DFT results

[r2SCAN meta-GGA] orthorhombic Na2GeBr2Cl2 (No. 65): maximum distance from Br to its first-shell neighbors = 2.973 Å
[r2SCAN meta-GGA] monoclinic Tl2HSeBr (No. 11), +1.2% biaxial strain in the (001) plane: maximum distance from Br to its first-shell neighbors = 3.165 Å, strain perpendicular to the (001) plane = -1.223 %
[HSE06 hybrid DFT] orthorhombic Mn2Fr2BrCl5 (No. 38) (remark: not the ground state): maximum distance from Br to its first-shell neighbors = 2.719 Å
[r2SCAN meta-GGA] CsPbBr3 (Cmcm): maximum distance from Br to its first-shell neighbors = 3.066 Å
[r2SCAN meta-GGA] Sr2OIBr (Ima2), +1.5% biaxial strain in the (100) plane: maximum distance from Br to its first-shell neighbors = 3.239 Å
[HSE06+D3] triclinic GaBrI2 (No. 2), at 4 GPa: maximum distance from Br to its first-shell neighbors = 2.280 Å, (V − V0)/V0 = -26.80 %
[r2SCAN meta-GGA] monoclinic InTl3K2Br6 (No. 5), +1% biaxial strain in the (001) plane: maximum distance from Br to its first-shell neighbors = 3.383 Å, strain perpendicular to the (001) plane = -1.454 %
[r2SCAN meta-GGA] orthorhombic LiRbBr2 (No. 71), -0.75% uniaxial strain along [100]: maximum distance from Br to its first-shell neighbors = 2.564 Å, average transverse strain = 0.201 %
[HSE06+D3] monoclinic GaBr2I (No. 12), at 2 GPa: maximum distance from Br to its first-shell neighbors = 2.448 Å, (V − V0)/V0 = -19.35 %
[r2SCAN meta-GGA] CsPdBr3 (C2/m), +4.5% biaxial strain in the (100) plane: maximum distance from Br to its first-shell neighbors = 2.465 Å, strain perpendicular to the (100) plane = -4.462 %
[r2SCAN meta-GGA] triclinic InLiNa2Br2Cl4 (No. 1), +0.8% uniaxial strain along [100]: maximum distance from Br to its first-shell neighbors = 3.064 Å, average transverse strain = -0.225 %
[r2SCAN meta-GGA] orthorhombic PbCs2BrI3 (No. 71), +0.8% biaxial strain in the (001) plane: maximum distance from Br to its first-shell neighbors = 2.991 Å, strain perpendicular to the (001) plane = -0.350 %
[HSE06 hybrid DFT] monoclinic TlNa2KBrCl3 (No. 6), -1.5% biaxial strain in the (001) plane: maximum distance from Br to its first-shell neighbors = 3.247 Å, strain perpendicular to the (001) plane = 1.306 %